DFT results

| Crystal | Symmetry | Method | Result |
|---|---|---|---|
| La3Au3In8 | C2/m | r2SCAN | V/N 25.0 Å^3/atom |
| Ni2CuBi4 | Cmcm | r2SCAN+rVV10 | free-carrier plasma frequency 3.64 eV; root-mean-square Fermi velocity 5.64 ×10⁵ m/s; ρλ 23.1 ×10⁻¹⁶ Ω m²; lowest Drude plasma frequency 2.82 eV; highest plasma frequency ωp in any direction 4.74 eV; ρλ along the most favorable axis 14.4 ×10⁻¹⁶ Ω m² |